* D023 zirconium trialuminide, (100) slab, 10.0 Å film: r2SCAN γ_surf 1.8 J m⁻²